{"compound": "La + Re system (two neutral atoms in free space)", "system": "collision treated classically, repulsive wall only, lowest state found, as a function of relative translational energy", "method": "scalar-relativistic CCSD(T)", "remark": "not checked against measurements", "momentum-transfer cross section (at 100 eV) [Å²]": 5.44}
{"compound": "an O vacancy with added H near the interface of Al2O3 on In-terminated InP(001)", "system": "0.1 Å into the amorphous Al2O3 from interface 1, the upper cation-terminated (001) face of InP against Al2O3", "method": "HSE06", "remark": "one site in one model; includes a wider rearrangement of the stack; not checked against measurements", "binding energy (positive if bound) relative to a free H atom (charge +1 before and after) [eV]": 3.53, "binding energy (positive if bound) relative to a free H atom (charge 0 before and after) [eV]": 2.29, "binding energy (positive if bound) relative to a free H atom (charge -1 before and after) [eV]": 2.44, "binding energy (positive if bound) relative to a free H atom (Fermi level at the CBM of InP) [eV]": 2.42}
{"compound": "bare Al(111)", "system": "ordered monolayer of the phosphonic acid C10H6F17O3P (R-PO(OH)2 → RPO3H* + ½ H2, R = 1H,1H,2H,2H-perfluorodecyl)", "method": "optB88-vdW on rev-vdW-DF2 geometries", "remark": "this kind of calculation missed its lab check", "packing density with the lowest energy per molecule (out of 2.42, 2.9 and 3.63) [molecules/nm²]": 2.90}
{"compound": "a-SiO2 with a surface fluorine concentration of 4.1 at./nm²", "system": "etch step (*O)3SiF + HF(g) + HF(g) → (*O)2SiF2 + *OH + HF(g) (HF breaking the Si-O back bond, with a second HF as the proton's relay), Si site, starting coordination 1 F (1.56 Å) + 3 O (1.61, 1.62, 1.64 Å), rupture of the 1.64 Å bond, lateral cell area 1.45 nm²", "method": "transition-state theory on r²SCAN+rVV10", "remark": "this method missed its lab check on barriers; one patch of a glass that a learned potential made; one site of one small amorphous model; the surface is metastable, as it has a lower form", "log10 of the rate constant of crossing the barrier in s⁻¹ (from the adsorbed state, 25 °C)": -2.6, "log10 of the rate constant of crossing the barrier in s⁻¹ (from the adsorbed state, 250 °C)": 3.6, "log10 of the rate constant of crossing the barrier in s⁻¹ (from the adsorbed state, 600 °C)": 6.8}
{"compound": "amorphous indium-gallium oxide (1:5 In:Ga)", "system": "O atom (bonded to 3 Ga; 3.46 Å from the defect) at an O vacancy (charge +2; the missing O was bonded to 3 Ga; nearest metals Ga at 1.7 Å, Ga at 2.1 Å, Ga at 2.2 Å, Ga at 2.5 Å and Ga at 3.3 Å)", "method": "r2SCAN", "remark": "such values missed their lab check; a learned potential made the glass", "quadrupole coupling C_Q of ¹⁷O [MHz]": 6.19, "field-gradient asymmetry η": 0.28}
{"compound": "reaction Ni(CH2CHCH)* → Ni* + CH2CHCH* on Ni/Si-terminated NiSi(010) (axes b < a < c)", "method": "RPBE//rev-vdW-DF2", "remark": "this method puts whole depositions too far uphill", "reaction energy (each species adsorbed separately) [eV]": 0.03}
{"compound": "the gas-phase dissociation Nb(tBu)F4 → NbF4 + tBu", "method": "B2GP-PLYP-D3(BJ)//ωB97X-D3(BJ)", "remark": "not checked against measurements", "bond dissociation energy at 0 K [eV]": 2.11}
{"compound": "fluorine-terminated m-ZrO2(-111) with a F surface density of 18.0 nm⁻²", "system": "ligand transfer F* + SiHCl(CH3)2 → H* + SiFCl(CH3)2, which hands H to a top Zr atom (originally bonded to 5 F and 3 O), simulation cell with a 1.33 nm² cross-section parallel to the surface", "method": "transition-state theory on RPBE//r²SCAN+rVV10", "remark": "r2SCAN+rVV10 missed its lab check on barriers; the starting site has a lower form; the surface is metastable, as it has a lower form", "log10 of the rate of crossing the barrier in s⁻¹ (from the gas at 1 Torr, per free site, 150 °C)": -19.0, "log10 of the rate of crossing the barrier in s⁻¹ (from the gas at 1 Torr, per free site, 250 °C)": -15.4, "log10 of the rate of crossing the barrier in s⁻¹ (from the gas at 1 Torr, per free site, 350 °C)": -13.0}
{"compound": "Si0.5Ge0.5(100)-(2×1) with the dangling bond of every dimer atom saturated by one Cl", "system": "surface Si atom (bonded to Cl, Si and Ge, and to 2 O of the adsorbate; 1.3 Å below the adsorbate-free surface's top heavy atom) beside reacted H2O2 (split into 2 × OH (on Si)), adsorbed at an areal density of 0.82/nm²", "method": "PBEsol ΔSCF on r²SCAN+rVV10 geometries", "remark": "one random arrangement of the alloy; other products may be lower", "core-level Si 2p3/2 binding energy (from the vacuum level of the adsorbate-free surface, calibrated to one measured line) [eV]": 106.90, "core-level Si 2p3/2 binding-energy shift (relative to the substrate's own line) [eV]": 1.54}
{"compound": "amorphous Si52N56H16 (a model of Si-rich SiN:H at 13 at.% H concentration)", "system": "reaction Si-Si + NH3 → Si-NH2 + H-Si of one molecule with one Si-Si bond, local geometry of one site picked for a low-lying saddle point: 2.6 Å bond from the attacked Si (bound to 2 N, 2 Si) to the leaving Si (bound to 1 N, 3 Si, angles to the bond 109°, 112° and 126°)", "method": "PBE0-D3(BJ) on r²SCAN+rVV10 geometries", "remark": "the glass is a bond-switching model", "calculated gap of the cell at Γ (before the molecule comes) [eV]": 4.08, "calculated gap of the cell at Γ (with the molecule beside it, before it reacts) [eV]": 3.82, "calculated gap of the cell at Γ (in the product) [eV]": 4.24}
{"compound": "ruthenium monosilicide", "space_group": "Pm-3m", "system": "stretched along [100] with all other stress components relaxed to a constant 8 GPa hydrostatic pressure, stress and strain in excess of their hydrostatic values", "method": "r2SCAN", "remark": "not checked against measurements; approximate; only a few wavevectors were tested", "true stress at the first instability (by a soft phonon) [GPa]": 30.8, "engineering tensile strain at the first instability [%]": 8.9}
{"compound": "diamond-cubic germanium", "space_group": "Fd-3m", "system": "Co interstitial defect, at the measured lattice, charge +1, spin 1, about Td symmetry, nucleus: Ge with 4 Ge at 2.45 to 2.49 Å and 1 Co at 2.85 Å, 2.85 Å from the atom with the most spin, mean of 6 alike", "method": "DD-PBE0 on HSE06 geometries", "remark": "the isotropic part lacks core polarization", "isotropic ⁷³Ge hyperfine coupling a [MHz]": -5.41, "axial ⁷³Ge hyperfine coupling b (A∥ = a + 2b) [MHz]": 0.21}
{"compound": "amorphous HfO2 surface model (OH coverage = 6.7 nm⁻²)", "system": "band of the antisymmetric Hf-O stretch of OH bonded to two Hf (the lower in wavenumber of 2 such; one mode per cell) at the reacting site before the step O-HfCl3* + H2O → O-HfCl2(OH)* + HCl (earlier: HfCl4 binds at O-H and loses Cl as HCl), cell covering 1.2 square nanometres", "method": "rev-vdW-DF2", "remark": "one small patch, and a learned potential made the glass", "mean length of the stretching bonds [Å]": 2.134}
{"compound": "aqueous oxidation of the Ge-Ge bond of GeH-Ge at a corner of a ten-atom cage cut from germanium and capped with H, as on a (111) face (a cluster model of germanium) by H2O2", "system": "one-step oxidation pathway at c_etchant = 1 M, model with 3 additional explicit H₂O", "method": "ωB97M-V/C-PCM//B3LYP-D4", "remark": "this method missed its lab check; the change with temperature is unreliable; B3LYP-D4 and ωB97M-V disagree, so the saddle may be misplaced; probably too high, as this functional overestimates saddles with a long O-O bond; ωB97M-V's barriers for Ge and SiGe are far above those from measured etch rates", "log10 of the Eyring rate per bond in s⁻¹ (80 °C, 1 mol/L of etchant)": -15.1}
{"compound": "single arsenic vacancy near the interface of fully strained In0.5Ga0.5P on (001)-oriented GaAs", "system": "4.9-Å depth into GaAs relative to interface 1, bonded to 4 Ga atoms", "method": "HSE06", "remark": "one site in one model; a metastable level; this method missed its lab check", "transition level above valence band of In0.5Ga0.5P (+1/0) [eV]": 1.11, "transition level below conduction band of In0.5Ga0.5P (+1/0) [eV]": 0.65, "transition level above valence band of GaAs (0/-1) [eV]": 0.65, "transition level below conduction band of GaAs (0/-1) [eV]": 0.60, "transition level above valence band of In0.5Ga0.5P (0/-1) [eV]": 1.00, "transition level below conduction band of In0.5Ga0.5P (0/-1) [eV]": 0.75}
{"compound": "uncovered (110) surface of SnO2 with the rutile structure", "system": "ordered monolayer of the sulfonic acid C4H10O3S (R-SO3H → RSO3* + H*, R = butyl, H* on a surface anion), 1-molecule cell, 2.33 molecules/nm²", "method": "rev-vdW-DF2", "remark": "this kind of calculation missed its lab check; sensitive to the slab's thickness; such tilts were far too large", "tilt of the tails from the surface normal [degrees]": 89}
{"compound": "zircon-type ZrSiO4", "system": "Ag interstitial defect, each chemical potential set to the energy per atom of the pure element", "method": "HSE06", "remark": "a lower state may be missing; not checked against measurements", "formation energy with Fermi level in mid gap [eV]": 4.97, "most stable charge with Fermi level in mid gap [e]": 1, "formation energy with Fermi level at valence band top (charge +3) [eV]": 0.24, "formation energy with Fermi level at valence band top (charge +2) [eV]": 0.47, "formation energy with Fermi level at valence band top (charge +1) [eV]": 1.74, "formation energy with Fermi level at valence band top (charge -1) [eV]": 12.38}
{"compound": "Ru(0001)-(2×2) with 0.25 ML of O in hcp sites", "system": "Co atom (in C12H9Co2O6; bonded to 5 C) of reacted dicobalt hexacarbonyl tert-butylacetylene (split into C12H9Co2O6 (on O and Ru) and H (on Ru)), adsorbed at an areal density of 0.57/nm²", "method": "r²SCAN ΔSCF on r²SCAN+rVV10 geometries", "remark": "its lab check passed, but had no case like this; its calibration, in a metal, may not carry over; other products may be lower; less sure for a transition metal in a compound", "core-level Co 2p3/2 binding energy (from the Fermi level, calibrated to one measured line) [eV]": 779.17}
{"compound": "amorphous In-Ga oxide (In:Ga = 1:1)", "system": "O atom (bonded to 1 In and 3 Ga; 2.51 Å from the defect) at an O vacancy holding two H (charge 0; as two H on metals; the missing O was bonded to 2 In and 2 Ga; nearest metals Ga at 2.2 Å, Ga at 2.2 Å, In at 2.3 Å, In at 2.8 Å and In at 3.4 Å)", "method": "HSE06 on r²SCAN geometries", "remark": "such values missed their lab check; a learned potential made the glass", "quadrupole coupling C_Q of ¹⁷O [MHz]": 2.40}
{"compound": "A-type lanthanum oxide", "system": "O–O complex (O_i–O_i), charge -2, at a 6-fold site of O, C1 symmetry, local vibrational mode: the 3rd highest of 6", "method": "RPBE at r²SCAN's lattice", "remark": "its lab check passed, but had no case like this; may lie within the host's longitudinal optical band", "harmonic wavenumber (70-site cell, one k-point) [cm-1]": 581}
{"compound": "Fe", "space_group": "Im-3m", "system": "interstitial B, ferromagnetic, most stable site, B next to 6 Fe, B taken from α-rhombohedral B", "method": "PBEsol on rescaled RPBE geometries", "remark": "the same calculation in RPBE missed its lab check on heats of solution", "solution energy (without zero-point energy) [eV]": 1.05}
{"compound": "amorphous indium-zinc oxide (5:1 In:Zn)", "system": "In atom (bonded to 6 O; 3.07 Å from the defect) at an O vacancy holding two H (charge 0; as two H on metals; the missing O was bonded to 3 In; nearest metals In at 1.8 Å, In at 2.3 Å, In at 2.4 Å, In at 3.1 Å and In at 3.3 Å)", "method": "LAK on r²SCAN geometries", "remark": "such values missed their lab check, which had only other elements; a learned potential made the glass", "quadrupole coupling C_Q of ¹¹⁵In [MHz]": -150}
{"compound": "Mg interstitial in a-Nb2O5", "system": "in charge state +2, EF = (E_VBM + E_CBM)/2, averaged over the most favourable site per cell", "method": "r2SCAN", "remark": "not checked against measurements; a learned potential made the glass; the glass settled further in some cells", "solution energy (against bulk Mg) [eV]": -5.55, "solution energy (against a free Mg atom) [eV]": -7.26}
{"compound": "pristine Co(0001) surface", "system": "simulation cell with a 0.63 nm² cross-section parallel to the surface", "method": "r²SCAN+rVV10", "work function [eV]": 5.07}
{"compound": "hafnon (hafnium silicate)", "system": "P–La complex (P_Si–La_Hf), charge -1, spin 1/2, about C1 symmetry, nucleus: O with 1 P at 1.67 Å and 2 Hf at 2.07 to 2.21 Å, 1.67 Å from the atom with the most spin", "method": "r²SCAN on HSE06 geometries", "remark": "this charge is never the stable one; in a test radical the isotropic part was over 25% off the all-electron value", "isotropic ¹⁷O hyperfine coupling a [MHz]": -140, "axial ¹⁷O hyperfine coupling b (A∥ = a + 2b) [MHz]": -26.4}
{"compound": "bare GaAs(110)", "system": "surface Ga atom (bonded to 3 As, and to P of the adsorbate; 0.5 Å below the adsorbate-free surface's top heavy atom) beside intact adsorbed PH3, coverage 0.74 per nm²", "method": "r²SCAN ΔSCF on r²SCAN+rVV10 geometries", "remark": "its lab check passed, but had no case like this", "core-level Ga 2p3/2 binding-energy shift (relative to the substrate's own line) [eV]": 0.11, "initial-state part of the Ga 2p3/2 shift (relative to the substrate's own line) [eV]": -0.09, "final-state (screening) part of the Ga 2p3/2 shift (relative to the substrate's own line) [eV]": 0.20}
{"compound": "ordered In0.25Al0.75As", "space_group": "P-43m", "system": "substitutional Ru on the In site, ordered alloy", "method": "r²SCAN with HSE06 band edges", "remark": "less sure for a partly filled d or f shell", "transition level above valence band (+1/0) [eV]": 0.94, "transition level below conduction band (+1/0) [eV]": 1.21, "transition level above valence band (0/-1) [eV]": 1.55, "transition level below conduction band (0/-1) [eV]": 0.60}
{"compound": "amorphous In-Ga-Zn oxide (In:Ga:Zn = 3:2:1)", "system": "O atom (of those within 4 Å) whose 1s level changes most at an O vacancy (charge +2)", "method": "r²SCAN with a full core hole", "remark": "such values missed their lab check; a learned potential made the glass; some sites aren't minima in HSE06; some sites include a lasting rearrangement of the glass", "shift of the onset of the O K-edge absorption (relative to the same atom without the defect, mean over the 3 sites where it's bonded to 3 In) [eV]": -0.79, "shift of the onset of the O K-edge absorption (relative to the same atom without the defect, mean over the 4 sites where it's bonded to 3 In and 1 Ga) [eV]": 0.04, "shift of the onset of the O K-edge absorption (relative to the same atom without the defect, mean over the 3 sites where it's bonded to 4 In) [eV]": -0.48, "shift of the onset of the O K-edge absorption (relative to the same atom without the defect, mean over the 3 sites where it's bonded to 1 In and 2 Ga) [eV]": -0.10, "shift of the onset of the O K-edge absorption (relative to the same atom without the defect, mean over the 5 sites where it's bonded to 1 In, 1 Ga and 1 Zn) [eV]": 0.05, "shift of the onset of the O K-edge absorption (relative to the same atom without the defect, mean over the 3 sites where it's bonded to 1 In, 1 Ga and 2 Zn) [eV]": -0.33}
{"compound": "Si(100)-(2×1), with one H on each dimer atom", "system": "band of the rock of CH3 bonded to C (mixed with the C-C stretch of CH3 bonded to C; rock of CH2 bonded to C and N; the higher in wavenumber of 2 such; 7 modes per cell) at the reacting site after the step Si-H* + Hf(NEt2)4 → Si-Hf(NEt2)3* + HNEt2, 1.2 nm² cell", "method": "rev-vdW-DF2", "remark": "not checked against measurements; the product may have lower forms", "infrared intensity (per cell, field normal to the surface) [km/mol]": 7.2}
{"compound": "C", "space_group": "Fd-3m", "system": "Co on C's site at the 90° Shockley partial, Burgers vector 1/6⟨112⟩, line along ⟨110⟩, glide plane (111), core structure: glide set, with the double-period reconstruction, one defect per 10.1 Å of line", "method": "HSE06 on r²SCAN geometries", "remark": "not checked against measurements", "transition level above the bulk valence band (0/-1, in the bulk) [eV]": 3.27, "transition level above the bulk valence band (-1/-2, in the bulk) [eV]": 4.59}
{"compound": "HfZrO4", "space_group": "Pc", "system": "Ta on Hf's site next to interstitial H, polar orthorhombic phase, Hf and Zr in alternate (001) planes, charge -1, spin 1/2, about C1 symmetry, nucleus: O with 2 Zr at 2.05 to 2.16 Å, 1 Hf at 2.06 Å and 1 Ta at 2.75 Å, 2.75 Å from the atom with the most spin", "method": "HSE06", "net p spin on the atom (in its PAW sphere) [electrons]": 0.002}
{"compound": "amorphous 1:4:1 indium-gallium-zinc oxide", "system": "Ga atom (neighbours O at 1.87, 1.90 and 1.90 Å; nearest metal Ga at 3.03 Å; 1.72 Å from the defect) with the most spin in its sphere at an O vacancy with one H 2.3 Å away (charge 0; as H on metal; the missing O was bonded to 1 In and 2 Ga; the metals nearest to the vacant site are Ga at 1.7 Å, Ga at 2.0 Å, In at 2.2 Å, Zn at 3.1 Å and Ga at 3.2 Å)", "method": "LAK on r²SCAN geometries", "remark": "not checked against measurements; a learned potential made the glass; the isotropic part lacks core polarization; this form is never the stable one in HSE06", "isotropic ⁶⁹Ga hyperfine coupling [MHz]": 3128, "principal ⁶⁹Ga hyperfine value (smallest in size) [MHz]": 3048, "principal ⁶⁹Ga hyperfine value (middle in size) [MHz]": 3049, "principal ⁶⁹Ga hyperfine value (largest in size) [MHz]": 3286}